Calculated properties

Task: estimate the DFT (r2SCAN) result for a Ga atom (bonded to 4 O; 3.62 Å from the defect) at an O vacancy (charge +2; the missing O was bonded to 3 In; nearest metals In at 2.3 Å, In at 2.5 Å, In at 2.7 Å, In at 3.2 Å and Ga at 3.5 Å) in a-InGaZnO4 (cooling rate 270 K/ps) (remark: such values missed their lab check; a learned potential made the glass).
Answer: ⁷¹Ga C_Q 13.2 MHz and EFG asymmetry parameter η 0.73

Task: estimate the PBE0-D3(BJ)/SMD//B3LYP-D4 result for oxidation by aqueous HO2⁻ of the Si–H bond in silicon modeled as a Si(SiH3)(OH)2–H cluster (extra explicit H2O: 3, etchant: 1 mol/L, reaction type: multistep oxidation) (remark: this method missed its lab check; the change with temperature is unreliable).
Answer: per-bond log10 TST rate (rate in s⁻¹) for 1 M etchant at T = 80 °C 4.8

Task: estimate the binary-encounter-Bethe (BEB) theory on Hartree-Fock orbitals with an ωB97M-V threshold result for gaseous InMe(NMe2) (name: (dimethylamido)(methyl)indium) (remark: not checked against measurements).
Answer: peak electron-impact TICS 15.3 Å² and incident electron energy at maximum ionization cross section 74 eV

Q: What does HSE06-D3(BJ)//r²SCAN+rVV10 give for the etch step (*O)2Si(OH)2 + H2O(g) + H2O(g) → (*O)Si(OH)3 + *OH + H2O(g) (H2O breaking the Si-O back bond, with a second H2O as the proton's relay) on α-quartz SiO2(0001) with 9.7 geminal silanols per nm² (1.44 nm² cell) (remark: not checked against measurements)?
A: The combined adsorption energy E_ads of both molecules in the pre-reaction complex (negative if favourable) is -1.09 eV, the ΔE (separated reactants → separated products) is 0.94 eV, the energy of reaction for the most favourable site examined, with reactants and products at infinite separation is 0.19 eV and the final-state energy relative to the separated reactants (products still adsorbed) is 0.35 eV.

Task: estimate the PBE0-D3(BJ)//ωB97X-D3(BJ) result for the gas-phase dissociation SH → S + H (remark: not checked against measurements).
Answer: D_0 3.60 eV

Q: What does optB86b-vdW give for an R-type H-MoTe2 homobilayer with AbA BcB registry (at 8 GPa vertical pressure, sites listed from the bottom up, capitals for anions) (remark: not checked against measurements)?
A: The potential step ΔV (upper minus lower vacuum) is -127.9 mV, the interlayer shear mode frequency in the rigid-layer approximation is 31.8 1/cm, the wavenumber of the rigid-layer breathing mode is 51.5 1/cm, the valence-band splitting Δv(K) between the two highest bands is 172 meV and the average electrostatic potential at the top-layer atoms relative to the bottom-layer atoms is -120.8 mV.

Q: What does harmonic transition-state theory on optB88-vdW//rev-vdW-DF2 give for the reaction CH3NC* → CH2NC* + H* on Co(0001) (remark: the same calculation in rev-vdW-DF2 missed its lab check on barriers)?
A: The log10(k1/s⁻¹), forward step, T = 200 °C is 1.2, the log10(k1/s⁻¹), forward step, T = 300 °C is 2.9, the log10(k1/s⁻¹), forward step, T = 400 °C is 4.2 and the log10 of the site-normalized backward rate constant in s⁻¹ at unit coverages, 300 °C is 7.0.

Q: What does CCSD(T)//ωB97X-D3(BJ) give for the InCl2(AsH3) + Cl channel of gas-phase InCl3(AsH3) dissociation (remark: not checked against measurements)?
A: The D_0 is 3.91 eV.

Q: What does optB88-vdW//rev-vdW-DF2 give for the Cl-transfer step from adsorbed SiCl(CH3)2 to the W(110) surface, SiCl(CH3)2* → Si(CH3)2* + Cl* (remark: the same calculation in rev-vdW-DF2 missed its lab check)?
A: The forward activation barrier from the adsorbed reactant is 0.05 eV.

Q: What does B3LYP-D4/C-PCM with no outer waters give for the neutral complex [Cu(C2H6O7P2)(H2O)3] in water (square pyramidal, doublet, ligand bound by 2 phosphoryl O, protonated at alcohol O and phosphoryl O ×2; ligand, in any protonation state: 1-hydroxyethane-1,1-diphosphonate)?
A: The d(O–H) of the most positively charged hydrogen is 0.972 Å, the vibrational zero-point energy is 480.0 kJ/mol and the CN_Cu is 5.

Task: estimate the ωB97M-V//PBE0-D3(BJ) result for the gas-phase reaction GeH2Et2 → GeH2Et + Et.
Answer: bond dissociation enthalpy (BDE) at 298 K 312.0 kJ/mol, Gibbs free energy of reaction at 298 K and 1 bar 253 kJ/mol, Gibbs free energy of reaction at 500 K and 1 bar 212 kJ/mol and Gibbs free energy of reaction at 700 K and 1 bar 171 kJ/mol

Task: estimate the DFT (PBEsol) result for Ta- and N-doped o-Hf0.5Zr0.5O2 (Pca2₁), Ta on 6.25% of cation sites and N on 3.12% of anion sites (zero stress, single Hf15Zr15Ta2O62N2 SQS, homogeneous polarization switching via Pbcm, O ions crossing the cation planes) (remark: the same calculation in r2SCAN+rVV10 missed its lab check; real films switch at far lower fields).
Answer: intrinsic coercive field for forward switching, from the steepest slope of the energy path 16.7 MV/cm and Ec,int from the path's maximum slope, backward direction 16.8 MV/cm